Computed values

When the (O_i–O_i) defect complex in C-type yttrium sesquioxide (charge 0, atom: Y with 7 O at 2.22 to 2.36 Å, 2.2 Å from the defect) is calculated with HSE06 ΔSCF on r²SCAN geometries (remark: such values missed their lab check, which had only other elements), the Y 3d BE shift referenced to the same crystallographic site in the pristine host is -0.25 eV and the ΔE_B(Y 3d) relative to the perfect-crystal Y site average is -0.28 eV.